Simulation summary

Crystal  Space group  Method  me* in the ab plane [m₀]  Conduction-band effective mass along c [m₀]
trigonal KTlTcCl6  P-31c  r2SCAN+rVV10  10  45